Computed values

Nb3CAs (space group Cmcm), on the lattice of V3CAs by PET-OMAD-S (machine-learned potential) → bulk modulus 520 GPa
CsYHgSe3 (space group Cmcm) by DFT-PBEsol → hole mass (harmonic mean over directions) 0.396 m_e
LaGa2 (space group P6/mmm), -1% uniaxial strain along [1-100] by hybrid DFT (HSE06) (remark: without LO-TO splitting) → top optical phonon 255 cm-1
N (space group P21), at 1 GPa by r2SCAN+D3(BJ) → longest distance from N to its first shell of neighbours 1.106 Å, change in volume -12.82 %
MgCdHg2Te4 (space group Pmm2) by hybrid DFT (HSE06) → volume 34.9 Å³/atom
CdZn3S2Se2 (space group Cmm2) by hybrid DFT (HSE06) → theoretical smallest direct gap 2.436 eV, hole mass (harmonic mean over directions) 0.379 m_e
Rb2CaMgSb2 (space group P-4m2) by PET-OMat-S+D3(BJ) (machine-learned potential) → lowest optical phonon at the zone centre (negative if imaginary) 59.25 cm⁻¹
Ti2Pd3NiGe3 (space group Amm2) by SevenNet-l3i5 (machine-learned potential) → volume 15.4 Å³/atom
TaTcIrAl (space group P4_2/mmc) by PET-OMAD-S (machine-learned potential) → shear modulus (Hill average) 126.1 GPa, Young's modulus (Hill average) 323.4 GPa, elastic constant C11 410.1 GPa, elastic constant C12 158.6 GPa, elastic constant C13 166.5 GPa, elastic constant C33 424.9 GPa
CrHfTaC3 (space group Imm2) by DFT (r2SCAN) → volume 11.1 Å³/atom
Ta2Hf3CrN6 (space group C2/m) by DFT (r2SCAN) → theoretical band gap 0.00 eV
Y4Ir7Pb6 (space group Im-3m) by DFT-PBEsol → Poisson's ratio (Hill average) 0.281, longitudinal speed of sound in a polycrystal 4.102 km/s, transverse speed of sound in a polycrystal 2.263 km/s, elastic Debye temperature 276.0 K
InGaAl5P7 (space group R3m), +2% biaxial strain in the (0001) plane, other dimensions held by hybrid DFT (HSE06) → theoretical band gap 1.98 eV
WHfS2Te2 (space group P-3m1), -1% biaxial strain in the (0001) plane by rev-vdW-DF2 (remark: doubtful) → energy relative to the unstrained cell 2.995 meV/atom
Y4Rh3Pt (space group P4/mmm), +3% biaxial strain in the (110) plane by DFT (LDA) → theoretical band gap 0.00 eV
SnSb6Te10 (space group R-3m) by r2SCAN+D3(BJ) → lattice constant a 4.301 Å, lattice constant c 103.8 Å, density 6.363 g/cm³, mean distance to the nearest neighbour 3.040 Å